When BaZnO2 (barium zincate) (space group P3_121) is calculated with r²SCAN (remark: doubtful: two programs disagree under PBEsol), the mean distance from Ba to its 4 nearest neighbours is 2.680 Å.